Calculated properties

monoclinic hafnia (space group P2₁/c), N–Ti defect pair (N_O–Ti_Hf), charge +3, at a 3-fold site of O, C1 symmetry
functional: RPBE at r2SCAN's lattice
remark: the structure may be metastable in r2SCAN
mean distance from N to 2 O neighbours (for the defect's N): 1.456 Å

monoclinic zirconium dioxide (space group P2₁/c), N interstitial (Nᵢ), charge +1, C1 symmetry
functional: HSE06 at r2SCAN's lattice
mean distance from N to 2 O neighbours (for the defect's N): 1.450 Å